With B3LYP-D4/C-PCM, we obtain for the first TS of the aqueous SiH2(OH)-Ge(SiH3)3 + HF reaction (Si-Ge bond breaking, cluster model of SiGe) (3 further explicit waters, etchant at 1 mol/L, associative path; at this point: Si-F forms and 2 H transfers) a Si–Ge distance to the leaving group of 2.419 Å, an abs(ν_imag) of 502 1/cm, a forming Si–F bond distance of 1.926 Å and an angle between the incoming and leaving groups at the reaction center of 86 deg.
With B3LYP-D4/C-PCM, we obtain for the intermediate in the aqueous oxidation of the Si-Ge bond of Si(GeH3)(OH)2-GeH3 (a cluster model of SiGe) by HO2⁻ (3 further explicit waters, etchant at 1 mol/L, multistep oxidation; at this point: adduct) a Si–Ge distance to the leaving group of 2.444 Å.